r2SCAN+rVV10 gives Tl2SnSe5 in I4/mcm, No. 140 a bulk modulus B0 of 32 GPa.
DFT (r2SCAN) predicts that In4GeSb2Te in I-42m has a bulk modulus B0 of 43 GPa.
r2SCAN+U gives Cu2MoO5 in C2/m, No. 12 a bulk modulus B0 of 64 GPa.
DFT (r2SCAN) predicts that Tc2Si in P21/m has a bulk modulus B0 of 268 GPa.
DFT-PBEsol predicts that Cr3Ge in Pm-3n, No. 223 has a bulk modulus B0 of 253 GPa.
r2SCAN+rVV10 predicts that ordered GeSe0.8S0.2 in C2/m, No. 12 has a bulk modulus B0 of 66 GPa.
DFT (r2SCAN) gives GdFe4B in P6/mmm a bulk modulus B0 of 147 GPa.
r2SCAN+rVV10 predicts that Hg2CdTeS2 in Cmc21 has a bulk modulus B0 of 54 GPa.
r2SCAN+U gives NaMnCrF6 in P321 a bulk modulus B0 of 59 GPa.
DFT (r2SCAN) predicts that Sc3Fe8Al in P3m1, No. 156 has a bulk modulus B0 of 117 GPa.
DFT (r2SCAN) gives HfTa3Si2 in Fmm2, No. 42 a bulk modulus B0 of 206 GPa.
DFT (r2SCAN) predicts that Sc4Mn4Si7 in I4/mmm (no spin) has a bulk modulus B0 of 160 GPa.